crystal; space group; case; theory; avg. NN distance r_NN [Å]; average nearest-neighbor distance at the 6-coordinate Ta site [Å]
Rb2TaF4; I4/mmm; on the lattice of Rb2VF4; r2SCAN meta-GGA; 2.278; 2.111